First-principles data

crystal; space group; functional; remark; conduction-band effective mass [m0]
BTe; Fmm2; r²SCAN+rVV10; doubtful; 0.36